orthorhombic BaF2 (Pnma), interstitial Li, in the growth that favours it most; r2SCAN with HSE06 band edges (remark: further charges may be stable); formation energy at the VBM for charge state +1 -6.01 eV; formation energy at the VBM for charge state -1 11.13 eV
trigonal MgCa2O3 (No. 164), O-site F (F_O), 2d position, fractional coordinates 1/3, 2/3, 0.85; r2SCAN with HSE06 band edges; (0/+1) level relative to the valence band maximum 5.68 eV; (0/+1) level's depth below the conduction band minimum 0.05 eV
monoclinic yttrium phosphate (No. 14), (0 0 1) face, terminated by a half layer of O over Y, from the bulk band edges; r²SCAN; E_vac − E_VBM 7.91 eV
AgFeV2O7 (P-1), (010) surface, ending in O over AgFeO2, O and O; r2SCAN+U; specific surface energy 0.40 J/m²
Cu2CdSnS4 (Pmn21), F on S's site, site 2a at 0 0.32 0.9; r2SCAN with HSE06 band edges; unpaired electron count at charge +1 0.00; unpaired electron count at charge 0 1; unpaired electron count at charge -1 0.00
rutile germania (No. 136), N–H defect pair (N_O–H_i); HSE06; pair binding energy (> 0 is attractive) for E_F = E_v + E_g/2 1.57 eV; pair binding energy (> 0 is attractive) for n-type limit, E_F = E_c 1.93 eV; pair binding energy (> 0 is attractive) for neutral pair from neutral constituents 3.44 eV
rhombohedral Co7Y2 (No. 166), (0001) face, terminated by a half layer of Co over Y; r²SCAN; shift of the outer Co atoms toward the vacuum, relative to the slab midplane -0.38 Å
monoclinic AlAgSeS (No. 9), Al-site Ni (Ni_Al), Δμ at the growth limit of lowest defect ΔH_f; r2SCAN with HSE06 band edges (remark: further charges may be stable); formation energy at the VBM for charge state 0 1.00 eV; formation energy at the VBM for charge state -1 2.16 eV; formation energy at the VBM for charge state -2 4.93 eV